First-principles data

Formula, Case, Functional, Remark, "Solute binding energy relative to a substitutional site in bulk Cu, negative if bound [eV]"
Hf-doped Σ9 (221)[1-10] symmetric tilt grain boundary of fcc Cu, "on the Cu site under the strongest compression, 1 solute/0.77 nm²", r²SCAN, this method missed its lab check, 0.03